compound & case & theory & theoretical smallest valence-to-conduction band gap at the same k-point [eV] \\
\hline
HfSSe & atomically thin sheet & DFT (PBEsol) & 0.843 \\